Computed values

Calculations on As4S3 (P213) (temperature: 600, bands: hse06, doping: 21) with Boltzmann transport with scattering in proportion to the density of states (r²SCAN's bands fitted to HSE06's, with spin-orbit coupling) yield a thermopower at 600 K for electron doping of 10²¹ cm⁻³ in the DOS scattering model of -85 uV/K and a p-type Seebeck coefficient S (p = 10²¹ cm⁻³, T = 600 K, τ⁻¹ ∝ DOS) of 140 uV/K.
Calculations on CrVO2(OH)2 (Pmn21) with r²SCAN+rVV10 yield a shear modulus of elasticity of 79 GPa and an E of 199 GPa.
With r²SCAN+U, we obtain for PdMoO4 (Cmmm) a site magnetic moment (max.) of 0.73 μB, a μ0M of 0.00 T, an abs((N_↑ − N_↓)/(N_↑ + N_↓)) at EF of 0.00 % and a lowest energy among non-FM spin configurations, referenced to FM of -14 meV per magnetic atom.
Calculations on Ag2Zr(PO4)2 (P-3) with r²SCAN+rVV10 yield a total magnetic moment per atom of 0.0 μB/atom.
With r2SCAN, we obtain for InZrSe3 (R-3) an electron effective mass in the lightest direction of 0.47 m_0, an energy separation to the next conduction band at the CBM of 0.73 eV, a smallest splitting between the lowest and next conduction bands near the conduction band minimum of 0.64 eV, a splitting between the spin-up and spin-down conduction band minima of 0.00 eV, a minimum eigenvalue of the hole effective-mass tensor of 0.30 m_0 and a highest hole effective mass in any crystal direction of 2.40 m_0.
With G0W0@r²SCAN, we obtain for TiGeTe (P4/nmm) a hot-electron lifetime at 2 eV (G0W0) of 5.2 fs, a G0W0 electron inelastic mean free path at 2 eV of 1.0 nm, a G0W0 electron inelastic mean free path at 5 eV of 1.3 nm, an inelastic lifetime τ of 2 eV holes in the G0W0 approximation of 8.5 fs and a G0W0 hole inelastic mean free path at 2 eV of 4.3 nm.
Calculations on ordered Mg0.5Zn0.5O (R-3m) (temperature: 300) with HSE06 yield a κL along the highest-κL direction (BTE, HSE06, 300 K) of 11.63 W/m·K, a directionally averaged lattice thermal conductivity κL of the isotopically pure crystal at room temperature from the HSE06 phonon BTE of 11.21 W/m·K, a fraction of the scattering of heat-carrying phonons arising from four-phonon (4ph) processes in an HSE06 Boltzmann transport calculation at room temperature of 10.6 %, a phonon mean free path at which the normalized cumulative κL reaches 0.5 (BTE with HSE06, T = 300 K) of 17.7 nm, an aa component of the lattice thermal conductivity tensor at room temperature (phonon Boltzmann equation, DFT-HSE06) of 11.63 W/m·K and a HSE06-BTE κl ∥ b at room temperature of 11.63 W/m·K.
Calculations on BiP (C2/m) with r2SCAN yield a calculated density of 6.61 g/cm³ and a D(EF) of 0.213 per eV per atom.